Calculated properties

[ωB97M-V/SMD//B3LYP-D4] the second transition state in the aqueous cleavage of the Si-O bond of Si(NH2)2(OH)-OSiH3 (a cluster model of silicon oxynitride) by water (helped by NH3), 3 further explicit waters, etchant at 1 mol/L, associative path; at this point: H transfer: Si–O(leaving group) Wiberg bond index = 0.57, IAO charge on the central Si atom = 1.80 e, IAO charge on the leaving O = -1.03 e